DFT results

## monoclinic β-Ga2O3 (C2/m) with 4.17% of the Ga atoms replaced by Ge (1.6×10²¹ cm⁻³), neutral impurity under periodic boundary conditions, site surrounded by 4 O, site-symmetry group m (Cs), cell held at the undoped r2SCAN lattice, without spin-orbit coupling
LAK on r2SCAN geometries results
remark: not checked against measurements; another form is close in energy, and other methods may prefer it
electron Fermi energy (EF − Ec) from the unperturbed host band structure at the same carrier concentration: 1.339 eV
D(EF) for rigid bands of the pure host at matched electron density: 2.3e+21 per eV per cm³